DFT results

formula; symmetry; theory; average volume per atom [Å³ per atom]
LiCuZn4; P-3m1, No. 164; r2SCAN; 13